Computed values

compound & space group & case & theory & largest lasting magnetic moment of any d shell in the paramagnetic regime [μB] & instantaneous d-shell moment (maximum over sites) [μB] & mass enhancement m*/m \\
\hline
CoGe$_2$Sr & #166 & (11$\bar{2}$0)-oriented surface, 6.0 Å film & PBEsol+DMFT & 0.663 & 1.459 & 1.745 \\